H₂Se adsorbate on the clean (0001) surface of ruthenium, coverage 0.99 per nm², intact; vdW-DF2 (remark: at best metastable, as a reacted form is lower in r2SCAN+rVV10); shortest bond from adsorbate Se to surface Ru 2.65 Å